1. HfTi4N5 (space group R-3m), neutral Ti-on-Hf antisite, 40-atom cell, from the pure elements: MACE-MPA-0 (machine-learned potential) formation energy E_f 0.06 eV
2. PdAs₂ (space group No. 139), neutral native As interstitial (Asᵢ), 27-atom cell, As-rich: PBE+D3(BJ) formation energy E_f 1.25 eV